- hexagonal K₆ZnTe₄ (No. 186): DFT-LDA electron effective mass 0.24 m_0